MACE-MPA-0 (machine-learned potential) predicts that B1 potassium fluoride (+1.6% biaxial strain in the (001) plane) has an energy relative to the unstrained cell of 2.107 meV/atom and a mean in-plane stress, positive in tension of 1.016 GPa.

PBE+D3(BJ) predicts that LuLaTe6 [Amm2] (+2.4% uniaxial strain along [100]) has a lattice constant a of 4.410 Å, a lattice constant b of 4.249 Å, a lattice constant c of 25.50 Å, a density of 7.503 g/cm³, a mean distance to the nearest neighbour of 3.110 Å and a shortest distance from Lu to its first shell of neighbours of 3.114 Å.

PET-OMat-S (machine-learned potential) predicts that ordered In0.5Ga0.25Al0.25As [Pm] has a volume of 26.5 Å³/atom.

PBE+rVV10L gives the lead titanium tantalum oxide Pb2TiTaO6 [P4/mmm] a density of states within about 0.2 eV of the Fermi level of 0.283 states/eV per atom.

DFT-PBEsol predicts that LiBiV2O7 [C2] (+1.6% uniaxial strain along [001], other dimensions held) has a calculated smallest direct gap of 2.392 eV.

HSE06@PBE predicts that a 2D slab of ordered MoS0.5Se1.5 has a calculated smallest direct gap of 2.107 eV.

DFT-PBEsol predicts that Ti4GeSi7 [C2] (+1.2% shear strain between [001] and [010]) has a calculated band gap of 0.00 eV.

DFT-PBEsol predicts that InGa4YN6 [P3m1] (-1.5% biaxial strain in the (0001) plane) has a lattice constant a of 3.275 Å, a lattice constant c of 16.50 Å, a density of 6.141 g/cm³, a mean distance to the nearest neighbour of 1.974 Å, a shortest distance from Ga to its first shell of neighbours of 1.922 Å and a longest distance from Ga to its first shell of neighbours of 1.994 Å.

DFT-r2SCAN gives the vanadium molybdenum nitride VMoN2 [P-3m1] a density of states within about 0.2 eV of the Fermi level of 0.479 states/eV per atom and a mean Fermi velocity of 4.912 10⁵ m/s.

WC predicts that L12 Fe3Al [Pm-3m] has a magnetic moment of 1.65 μB/atom. As measured, Fe3Al (Fm-3m) has a saturation moment per atom of 1.3 μB.

DFT-PBE predicts that magnesium hexafluorozirconate [Fm-3m] (at 5 GPa) has a static dielectric constant of 5.6.

SCAN predicts that ordered W0.5Mo0.5N [P3m1] (P3m1 order with 6% unlike pairs) has a density of states within about 0.4 eV of the Fermi level of 0.334 states/eV per atom.

DFT-PBEsol gives the titanium cadmium silicide Ti2CdSi [Pmmm] (+5.4% shear strain between [010] and [100]) a density of states within about 0.2 eV of the Fermi level of 0.916 states/eV per atom, a mean Fermi velocity of 2.376 10⁵ m/s, an energy relative to the unstrained cell of 13.05 meV/atom and a shear stress of 4.848 GPa.

DFT-PBE gives the cesium tin lead iodide Cs2SnPbI6 [P4/m] a formation energy of -1.13 eV/atom.

DFT-PBEsol gives the barium aluminum germanide BaAlGe [P-6m2] (+0.75% biaxial strain in the (0001) plane) a lowest optical phonon at the zone centre (negative if imaginary) of 44.75 cm⁻¹.

DFT-PBEsol predicts that ThVB4 [Cmmm] has a formation energy of -0.71 eV/atom.